Simulation summary

HSE06 hybrid DFT run on hexagonal boron nitride, (Be_{B}–C_{B}) defect complex, at the measured lattice, charge -1, spin 1/2, about Cs symmetry, nucleus: B with 3 N at 1.40 to 1.48 Å, 2.54 Å from the atom with the most spin finished: quadrupole coupling eQVzz/h of ¹¹B = 3.37 MHz, field-gradient asymmetry η = 0.35, net spin on the atom (in its Voronoi cell) = 0.039 electrons, net s spin on the atom (in its PAW sphere) = 0.002 electrons, net p spin on the atom (in its PAW sphere) = 0.020 electrons